| Formula | Case | Method | Remark | Result |
|---|---|---|---|---|
| amorphous In-Ga-Zn oxide (In:Ga:Zn = 2:1:3) | Zn atom (bonded to 4 O; 3.45 Å from the defect) at an O vacancy holding two H (charge +2; as one H on metal and a hydroxyl; the missing O was bonded to 1 Ga and 3 Zn; nearest metals Zn at 1.9 Å, Zn at 2.0 Å, Zn at 2.3 Å, Ga at 3.1 Å and Zn at 3.4 Å) | DFT (r2SCAN) | such values missed their lab check; a learned potential made the glass | quadrupole coupling C_Q of ⁶⁷Zn 18.5 MHz; field-gradient asymmetry η 0.29 |
| amorphous InGaZnO_x (In/Ga/Zn molar ratio 1/3/6) | Zn atom (bonded to 5 O at 1.95 to 2.36 Å), defect-free, quenched sample 5 | DFT (r2SCAN) | such values missed their lab check; a learned potential made the glass | quadrupole coupling C_Q of ⁶⁷Zn -30.5 MHz; field-gradient asymmetry η 0.44 |
| amorphous indium zinc oxide with an atomic In:Zn ratio of 1:3 | Zn atom (bonded to 4 O; 3.19 Å from the defect) (the lower in coupling of 2 such) at interstitial H (charge -1; as a hydroxyl; nearest metals Zn at 2.4 Å, Zn at 2.7 Å, Zn at 2.7 Å, In at 2.8 Å and In at 2.9 Å) | HSE06 on r2SCAN geometries | such values missed their lab check; a learned potential made the glass; it may ionize in a larger cell; metals trap two of the electrons, and in HSE06 such forms are almost never as stable as charge +1; includes a lasting rearrangement of the glass | quadrupole coupling C_Q of ⁶⁷Zn 12.2 MHz |
| amorphous Ga-Zn oxide (Ga:Zn = 1:5) | Zn atom (with a share of the trapped electrons; neighbours O at 1.92, 2.06 and 2.15 Å; nearest metal Zn at 2.45 Å; 2.76 Å from the defect) at interstitial H (charge -1; as a hydroxyl; nearest metals Zn at 2.5 Å, Zn at 2.6 Å, Zn at 2.7 Å, Zn at 2.8 Å and Zn at 2.9 Å) | DFT (r2SCAN) | such values missed their lab check; a learned potential made the glass; metals trap two of the electrons, and in HSE06 such forms are almost never as stable as charge +1; includes a lasting rearrangement of the glass | quadrupole coupling C_Q of ⁶⁷Zn -26.3 MHz; field-gradient asymmetry η 0.55 |
| amorphous In-Zn oxide (In:Zn = 1:2) | Zn atom (bonded to 3 O and 1 H; to 4 O without the defect; 2.00 Å from the defect) at an O vacancy holding one H (charge +1; as H on metal; the missing O was bonded to 4 Zn; nearest metals Zn at 1.8 Å, Zn at 1.8 Å, Zn at 2.0 Å, Zn at 2.4 Å and Zn at 3.1 Å) | HSE06 on r2SCAN geometries | such values missed their lab check; a learned potential made the glass | quadrupole coupling C_Q of ⁶⁷Zn 47.4 MHz |
| amorphous Ga-Zn oxide (Ga:Zn = 1:1) | Zn atom (bonded to 4 O at 1.90 to 2.06 Å) (the higher in coupling of 2 such), defect-free, quenched sample 3 | DFT (r2SCAN) | such values missed their lab check; a learned potential made the glass | quadrupole coupling C_Q of ⁶⁷Zn 24.9 MHz; field-gradient asymmetry η 0.34 |
| amorphous In-Zn oxide (In:Zn = 1:5) | Zn atom (bonded to 4 O; 3.63 Å from the defect) at interstitial H (charge -1; as H on metal; nearest metals Zn at 1.6 Å, Zn at 1.7 Å, Zn at 2.9 Å, Zn at 3.2 Å and Zn at 3.2 Å) | LAK on r2SCAN geometries | such values missed their lab check; a learned potential made the glass; usually not the lowest form at this charge; includes a lasting rearrangement of the glass; the sign means little, as η is near 1 | quadrupole coupling C_Q of ⁶⁷Zn -13.6 MHz |
| amorphous In-Ga-Zn oxide (In:Ga:Zn = 2:1:2) | Zn atom (bonded to 5 O; to 4 O without the defect; 3.91 Å from the defect) at interstitial H (charge -1; as H on metal; nearest metals Ga at 1.7 Å, In at 1.8 Å, Zn at 3.0 Å, In at 3.0 Å and Zn at 3.1 Å) | LAK on r2SCAN geometries | such values missed their lab check; a learned potential made the glass; usually not the lowest form at this charge; includes a lasting rearrangement of the glass | quadrupole coupling C_Q of ⁶⁷Zn -27.2 MHz |
| amorphous gallium zinc oxide with an atomic Ga:Zn ratio of 1:2 | Zn atom (bonded to 5 O at 1.96 to 2.19 Å), defect-free, quenched sample 3 | HSE06 on r2SCAN geometries | such values missed their lab check; a learned potential made the glass | quadrupole coupling C_Q of ⁶⁷Zn 12.2 MHz |
| amorphous InGaZnO_x (In/Ga/Zn molar ratio 1/1/4) | Zn atom (bonded to 4 O; 3.87 Å from the defect) at an O vacancy holding two H (charge 0; as two H on metals; the missing O was bonded to 2 In and 2 Zn; nearest metals In at 2.0 Å, Zn at 2.1 Å, Zn at 2.2 Å, In at 2.9 Å and Ga at 3.1 Å) | LAK on r2SCAN geometries | such values missed their lab check; a learned potential made the glass | quadrupole coupling C_Q of ⁶⁷Zn 30.6 MHz |
| amorphous indium zinc oxide with an atomic In:Zn ratio of 1:1 | Zn atom (bonded to 4 O; 3.74 Å from the defect) at an O vacancy (charge +2; the missing O was bonded to 1 In and 2 Zn; nearest metals Zn at 2.0 Å, In at 2.1 Å, Zn at 2.4 Å, Zn at 3.4 Å and Zn at 3.4 Å) | DFT (r2SCAN) | such values missed their lab check; a learned potential made the glass; includes a lasting rearrangement of the glass | quadrupole coupling C_Q of ⁶⁷Zn 23.7 MHz; field-gradient asymmetry η 0.76 |
| amorphous In-Ga-Zn oxide (In:Ga:Zn = 1:1:2) | Zn atom (bonded to 4 O and 1 H; to 4 O without the defect; 1.75 Å from the defect) at an O vacancy with one H 4.8 Å away (charge -1; as H on metal; the missing O was bonded to 1 In and 2 Zn; the metals nearest to the vacant site are In at 1.4 Å, Zn at 2.0 Å, Zn at 2.5 Å, Zn at 3.1 Å and Zn at 3.3 Å) | HSE06 on r2SCAN geometries | such values missed their lab check; a learned potential made the glass; metals trap two of the electrons, and in HSE06 such forms are almost never as stable as charge +1 | quadrupole coupling C_Q of ⁶⁷Zn -16.5 MHz |
| amorphous InGaZnO4 of low density (5.24 g/cm³) | Zn atom (bonded to 4 O; 3.94 Å from the defect) at an O vacancy with one H 3.1 Å away (charge -1; as H on metal; the missing O was bonded to 1 In, 2 Ga and 1 Zn; the metals nearest to the vacant site are Zn at 1.6 Å, In at 2.0 Å, Ga at 2.3 Å, In at 3.2 Å and Ga at 3.4 Å) | HSE06 on r2SCAN geometries | such values missed their lab check; a learned potential made the glass; it may ionize in a larger cell; metals trap two of the electrons, and in HSE06 such forms are almost never as stable as charge +1 | quadrupole coupling C_Q of ⁶⁷Zn 23.2 MHz |
| amorphous InGaZnO_x (In/Ga/Zn molar ratio 1/4/1) | Zn atom (bonded to 4 O; 3.89 Å from the defect) at an O vacancy with one H 3.1 Å away (charge -1; as H on metal; the missing O was bonded to 3 Ga; the metals nearest to the vacant site are Ga at 1.6 Å, Ga at 2.3 Å, Ga at 2.6 Å, Ga at 3.0 Å and Zn at 3.2 Å) | LAK on r2SCAN geometries | such values missed their lab check; a learned potential made the glass; it may ionize in a larger cell; metals trap two of the electrons, and in HSE06 such forms are almost never as stable as charge +1; includes a lasting rearrangement of the glass | quadrupole coupling C_Q of ⁶⁷Zn 23.7 MHz |